AlFeOsTi (F-43m) by r²SCAN → elastic tensor component C12 161.2 GPa, elastic tensor component C44 96.26 GPa, largest single-site spin moment (m_max) 1.406 μ_B, ν_VRH 0.321, longitudinal sound velocity v_l (polycrystalline) 5.654 km/s, isotropic aggregate V_S 2.901 km/s
AlInMn2 (P4/mmm) by PBEsol → elastic tensor component C12 56.13 GPa, elastic tensor component C13 93.09 GPa, elastic tensor component C33 157.0 GPa, elastic tensor component C44 90.12 GPa, ν_VRH 0.258, longitudinal sound velocity v_l (polycrystalline) 5.608 km/s
AlCoIrTi (F-43m) by optPBE-vdW → elastic tensor component C12 158.1 GPa, elastic tensor component C44 115.3 GPa, largest single-site spin moment (m_max) 0.958 μ_B, ν_VRH 0.306, longitudinal sound velocity v_l (polycrystalline) 5.643 km/s, isotropic aggregate V_S 2.985 km/s
Co2MnSi (Fm-3m), at the lattice parameters of MnRh2Si by r²SCAN → elastic tensor component C12 37.19 GPa, elastic tensor component C44 67.41 GPa, largest single-site spin moment (m_max) 3.489 μ_B, ν_VRH 0.169, longitudinal sound velocity v_l (polycrystalline) 4.870 km/s, isotropic aggregate V_S 3.073 km/s; vs experiment: unstrained Co2MnSi (L21, Fm-3m): ordered moment 3.6 μB (for Mn)
TiMnSb2 (P-3m1) by r²SCAN → elastic tensor component C12 48.45 GPa, elastic tensor component C13 53.47 GPa, elastic tensor component C33 109.1 GPa, elastic tensor component C44 70.70 GPa, largest single-site spin moment (m_max) 4.020 μ_B, ν_VRH 0.249
CoMn2Cr (Fm-3m) by r²SCAN (remark: doubtful: the run may have ended in a false, metastable or unconverged electronic or spin state) → elastic tensor component C12 149.5 GPa, elastic tensor component C44 70.12 GPa, largest single-site spin moment (m_max) 3.408 μ_B
ZnMn2W (P4/mmm) by PBEsol → elastic tensor component C12 180.5 GPa, elastic tensor component C13 151.5 GPa, elastic tensor component C33 296.3 GPa, elastic tensor component C44 113.8 GPa, largest single-site spin moment (m_max) 1.091 μ_B, ν_VRH 0.291
Ni2MnNb (I4/mmm) by PBEsol → elastic tensor component C12 191.0 GPa, elastic tensor component C13 157.6 GPa, elastic tensor component C33 342.0 GPa, elastic tensor component C44 131.0 GPa, largest single-site spin moment (m_max) 2.071 μ_B, ν_VRH 0.305
CoRuZrGe (F-43m) by PBEsol → elastic tensor component C12 179.6 GPa, elastic tensor component C44 69.85 GPa, largest single-site spin moment (m_max) 0.818 μ_B, ν_VRH 0.377, longitudinal sound velocity v_l (polycrystalline) 5.459 km/s, isotropic aggregate V_S 2.430 km/s
Ru2CoSb (Fm-3m) by PBEsol → elastic tensor component C12 196.2 GPa, elastic tensor component C44 109.8 GPa, largest single-site spin moment (m_max) 1.819 μ_B, ν_VRH 0.338, longitudinal sound velocity v_l (polycrystalline) 5.588 km/s, isotropic aggregate V_S 2.764 km/s
FePdS2 (P-6m2), on the lattice of VPdS2 by PBEsol → elastic tensor component C12 50.65 GPa, elastic tensor component C13 60.31 GPa, elastic tensor component C33 306.3 GPa, elastic tensor component C44 34.27 GPa, largest single-site spin moment (m_max) 1.730 μ_B, ν_VRH 0.296
FeRu2Nb (P4/mmm) by r²SCAN → elastic tensor component C12 189.0 GPa, elastic tensor component C13 152.3 GPa, elastic tensor component C33 377.4 GPa, elastic tensor component C44 95.39 GPa, largest single-site spin moment (m_max) 3.451 μ_B, orbital magnetic moment of the most magnetic element 0.062 μ_B
UIrSb (F-43m) by PBEsol → elastic tensor component C12 109.4 GPa, elastic tensor component C44 33.40 GPa, largest single-site spin moment (m_max) 1.774 μ_B, ν_VRH 0.373, longitudinal sound velocity v_l (polycrystalline) 3.862 km/s, isotropic aggregate V_S 1.740 km/s
half-Heusler NiErSb (F-43m) by r²SCAN → elastic tensor component C12 45.55 GPa, elastic tensor component C44 53.72 GPa, largest single-site spin moment (m_max) 2.946 μ_B, ν_VRH 0.237, longitudinal sound velocity v_l (polycrystalline) 4.419 km/s, isotropic aggregate V_S 2.594 km/s
ZnFeMnW (F-43m) by PBEsol → elastic tensor component C12 211.2 GPa, elastic tensor component C44 155.4 GPa, largest single-site spin moment (m_max) 0.634 μ_B, ν_VRH 0.309, longitudinal sound velocity v_l (polycrystalline) 5.780 km/s, isotropic aggregate V_S 3.042 km/s
Co2TaMg (Fm-3m) by PBEsol → elastic tensor component C12 137.1 GPa, elastic tensor component C44 100.3 GPa, largest single-site spin moment (m_max) 0.540 μ_B, ν_VRH 0.298, longitudinal sound velocity v_l (polycrystalline) 5.384 km/s, isotropic aggregate V_S 2.890 km/s